Calculated properties

1. RbTl2RuF8 in P2/m, #10, recoil-free γ-ray resonance absorption by ruthenium-99: r²SCAN isomeric shift of ruthenium referred to Ru metal 0.03 mm/s, quadrupolar coupling constant at the Ru nucleus -0.32 mm/s, principal component of the electric field gradient at the ruthenium site -4.19 ×10²¹ V/m², asymmetry parameter of the electric field gradient at Ru 0.69